{"compound": "the reactant complex of the gas-phase ligand exchange MoH2Cp2 + BCl3 → MoHCp2Cl + BHCl2", "system": "singlet", "method": "ωB97X-D3(BJ)", "B–H separation for the bond created by the reaction [Å]": 1.32, "boron-hydrogen bond order from Mayer analysis for the bond that the reaction forms": 0.50}
{"compound": "exchange reaction B(CH3)3(g) + AlH3(g) → BH(CH3)2(g) + AlH2(CH3)(g)", "method": "ωB97X-D3(BJ)", "length of the newly formed B–H bond in the first product [Å]": 1.21, "B-H Mayer BO (bond formed, product 1)": 0.98, "Hirshfeld charge of B in the first product [e]": 0.19, "Al-C bond length in the second product (bond formed by the reaction) [Å]": 1.95, "MBO(Al–C) for the new bond in the second product": 1.07, "Hirshfeld atomic charge of Al in the second reaction product [e]": 0.52}
{"compound": "gaseous BH2(SiMe3)", "system": "name: (trimethylsilyl)borane", "method": "ωB97X-D3(BJ)", "boron–hydrogen distance (centre to ligand) [Å]": 1.203, "boron–silicon distance [Å]": 2.017, "H–B–H angle [degrees]": 116, "H–B–Si angle [degrees]": 122}
{"compound": "gaseous BH(PH3)⁺", "system": "doublet, cation of: hydrido(phosphine)boron", "method": "ωB97X-D3(BJ)", "boron–hydrogen distance (centre to ligand) [Å]": 1.181, "boron–phosphorus distance [Å]": 1.916, "H–B–P angle [degrees]": 135}
{"compound": "gaseous BH2(PH3)", "system": "name: dihydrido(phosphine)boron", "method": "ωB97X-D3(BJ)", "boron–hydrogen distance (centre to ligand) [Å]": 1.192, "boron–phosphorus distance [Å]": 1.848, "H–B–H angle [degrees]": 127, "H–B–P angle [degrees]": 116}
{"compound": "gaseous BH2(SMe)", "system": "name: (methanethiolato)borane", "method": "ωB97X-D3(BJ)", "boron–hydrogen distance (centre to ligand) [Å]": 1.193, "boron–sulfur distance [Å]": 1.753, "H–B–H angle [degrees]": 123, "θ_min(H–B–S) [degrees]": 116, "maximum H–B–S valence angle [degrees]": 121}
{"compound": "gaseous BH2⁺", "system": "singlet, cation of: boron dihydride", "method": "ωB97X-D3(BJ)", "boron–hydrogen distance (centre to ligand) [Å]": 1.179, "H–B–H angle [degrees]": 180}